At the optB88-vdW level, neutral interstitial lanthanum (Laᵢ) in cubic LaPd₇ in Fm3̄m, no. 225 (palladium-rich, 32 atoms/cell) (remark: doubtful: it includes the strain energy of another functional's geometry) shows a defect formation enthalpy ΔH_f of 7.13 eV.

According to MACE-MPA-0 (machine-learned potential), orthorhombic Ir₄SnPb₃ in Imm2, no. 44 has a formation energy from the elements of 0.14 eV/atom.

According to LDA, the (112̄0) surface of rhombohedral Ti₂CAs in R3̄m, no. 166 (7.9 Å thin film) (remark: doubtful: it includes the strain energy of another functional's geometry) has a surface energy γ of 2.27 J m-2.

According to N12, the (110) surface of tetragonal CoPtCu in I4mm, no. 107 (11.3 Å thin film) has an average DOS within approximately ±0.2 eV of the Fermi level of 1.022 states/eV per atom, a spin polarization around the Fermi energy of -65.69 % and a maximum spin magnetic moment on a single atom of 1.760 μB.

At the rMS-RPBEl level, the (0001) surface of V3C2 in R-3c (9.1 Å film) (remark: doubtful: it includes the strain energy of another functional's geometry) shows a surface energy γ of 3.42 J m-2.

At the LDA level, sodium on the aluminum site (Na_Al) in D0a Cu₃Al (12.5% Na doping) shows an average DOS within approximately ±0.4 eV of the Fermi level of 0.303 states/eV per atom.

According to N12, trigonal Mg₂CdHgSe₄ in P3m1, no. 156 has a m_h* (harmonic average over directions) of 0.218 m₀.

According to optB86b-vdW, bromine on the oxygen site (Br_O) (next to 1 Mg and 3 Nb) in trigonal Mg₃Nb₆O₁₁ in P3̄m1, no. 164 (1 out of 22) has a calculated largest spacing between adjacent energy levels near the Fermi level of 0.246 eV and a calculated energy gap between occupied and unoccupied states of 0.000 eV.

At the MVS level, the (110) surface of tetragonal Mg₃Au₂Zn in P4/mmm, no. 123 (11.7 Å thin film) shows an average DOS within approximately ±0.2 eV of the Fermi level of 0.270 states/eV per atom.

At the r2SCAN level, trigonal YCr₂O₆ in P3̄1m, no. 162 shows a lattice parameter along the a axis of 4.933 angstrom, a lattice parameter c of 4.802 angstrom, a ρ of 4.741 g cm⁻³, an average nearest-neighbor distance of 1.916 angstrom and a shortest interatomic distance d_min of 1.869 angstrom.

According to r²SCAN+SOC, a neutral vacancy on the platinum sublattice (V_Pt) (site 2 of 4) in tetragonal Zr₂Pt₉Sn in P4/mmm, no. 123 (relative to the pure elements, supercell of 24 atoms) (remark: doubtful: it includes the strain energy of another functional's geometry) has a defect formation enthalpy ΔH_f of 1.99 eV.

At the LDA level, scandium on the niobium site (Sc_Nb) in layered lithium niobite (1 out of 8) shows a M_tot per cell of 0.072 μB and a maximum spin magnetic moment on a single atom of 0.013 μB.

According to SevenNet-0 (machine-learned potential), a 2D form of monoclinic Hf₂ZrV₂Se₁₀ in C2/m, no. 12 (1 monolayer) (remark: doubtful: it includes the strain energy of another functional's geometry) has a formation energy from the elements of -1.04 eV/atom.

At the HSEsol level, orthorhombic Nb₅Ru₆Pd in Immm, no. 71 shows an average DOS within approximately ±0.4 eV of the Fermi level of 0.475 states/eV per atom.

At the r2SCAN level, tellurium on the boron site (Te_B) in tetragonal dichromium boride (1 out of 8) (remark: doubtful) shows a substitutional energy of 6.87 eV.

According to r2SCAN, tetragonal Zr₄N₃ in I4/mmm, no. 139 has an average DOS within approximately ±0.2 eV of the Fermi level of 0.469 states/eV per atom.

At the HSE06 level, the (100) surface of monoclinic SnTe₅ in P2/m, no. 10 (21.9 Å thin film) (remark: doubtful: it includes the strain energy of another functional's geometry) shows a surface energy γ of 0.27 J m-2.

At the HSE06@PBE level, bismuth on the zinc site (Bi_Zn) in tetragonal ZnGaAlS₄ in I4̄, no. 82 (1 out of 5) shows a calculated largest spacing between adjacent energy levels near the Fermi level of 2.005 eV, a calculated energy gap between occupied and unoccupied states of 0.821 eV, a M_tot per cell of 1 μB and a maximum spin magnetic moment on a single atom of 0.216 μB.

According to PBEsol, Ba4SSe3 in R-3m (remark: without LO-TO splitting) has an ω_max(Γ) of 210 cm^-1.

According to PBEsol, a neutral aluminum-on-molybdenum antisite defect (Al_Mo) (next to 9 Al and 3 Co) in triclinic Mo₂CoAl₉ in P1, no. 1 (relative to the pure elements, supercell of 36 atoms) has a defect formation enthalpy ΔH_f of -0.01 eV.

According to r2SCAN, a (010)-oriented slab of CaAuZn₂ (about 10 Å thick, orientation given in the ordered crystal's axes, with strontium in place of the outermost calcium) has a workfunction of 2.35 eV.

At the BLYP level, the (110) surface of Mg2STe in I-42d (10.7 Å film) shows an E_vac − E_VBM of 5.51 eV.

According to vdW-DF2, monoclinic LiAgSb₂O₄ in Pm, no. 6 has a m_h* (harmonic average over directions) of 4.015 m₀.

At the r2SCAN level, bromine on the tellurium site (Br_Te) (next to 3 Bi) in a sheet of BiSbSeTe₂ (12.5% Br doping) shows a thickness between the outermost atoms of 7.052 angstrom, a doped-site bond distance d_avg, averaged over the 3 nearest neighbours of 3.066 angstrom and a per-atom area change ΔA/A_0 of 1.773 %.

According to r²SCAN+D3(BJ), trigonal Hf₆In₂N in P3̄m1, no. 164 has a formation energy from the elements of -0.60 eV/atom.

According to HSE06, the (100) surface of monoclinic V₂Pd₅ in C2/c, no. 15 (12.1 Å thin film) has a calculated band gap E_g of 0.00 eV.

At the r2SCAN level, tetragonal Y₂HfP₃ in I4/mmm, no. 139 shows a lattice parameter along the a axis of 3.905 angstrom and a lattice parameter c of 16.48 angstrom.

At the revTPSS level, MnSn4Te2Se3 in Cm (remark: doubtful: it includes the strain energy of another functional's geometry) shows a formation energy from the elements of -0.36 eV/atom.

At the r²SCAN+SOC level, the (010) surface of orthorhombic RhAsS in Pmn2₁, no. 31 (9.4 Å thin film) (remark: doubtful) shows a workfunction of 4.66 eV.

According to HSEsol, the (100) surface of monoclinic Sc₄TiO₄Se₄ in C2/m, no. 12 (13.1 Å thin film) (remark: doubtful: it includes the strain energy of another functional's geometry) has a surface energy γ of 0.97 J m-2.

According to WC, cubic ScCo in Pm3̄m, no. 221 has a magnetization M of 0.05 μB/atom.

According to AM05, a neutral silver-on-platinum antisite defect (Ag_Pt) (6-fold site) in trigonal Pt₂AgSe₃ in P3̄m1, no. 164 (supercell of 36 atoms) has a calculated energy gap between occupied and unoccupied states of 0.000 eV.